formula  space group  case  theory  result
rhombohedral ordered YTe₀.₅S₀.₅  R3m  I_{Te} defect, substituted fraction x = 1/13  DFT-r2SCAN  unit-cell edge length a 4.023 Å; c-axis lattice parameter 21.42 Å; ⟨dNN⟩ (dopant site, 6-fold coordination) 3.189 Å; change in average atomic volume 0.073 %
monoclinic SnSi₅CGe₅  Cm  -  GFN1-xTB (tight binding)  D(E) averaged from about 0.4 eV below to about 0.4 eV above EF 0.140 states/eV per atom
monoclinic CaAgO₂  C2/m  -  SevenNet-l3i5 (machine-learned potential)  volume 13.9 Å3/atom
orthorhombic HfZrCoNi(110) surface  Amm2  film thickness 5.0 Å  DFT-PBEsol  D(E) averaged from about 0.2 eV below to about 0.2 eV above EF 0.877 states/eV per atom